Computed values

According to PBEsol (partly with r2SCAN force constants) + T-matrix and Boltzmann transport, a Cu$_{Si}$ center in 4H-SiC (4H polytype, hexagonal (h) Si site, neutral, 3 unpaired electrons, 1e20 defects/cm³, averaged over directions) (remark: the same calculation in r2SCAN missed its lab check; leaves out scattering by the defect's spin or reorientation; from a small supercell, whose images affect the defect strongly) has a lattice thermal conductivity reduction at 300 K of 56 % and a defect-induced thermal resistivity at 300 K of 3.0 m K/kW.